HSE06 gives tetragonal Sr2TaNbN2O4 (P4bm) an energy relative to the ordered I4 structure of -0.136 meV per atom.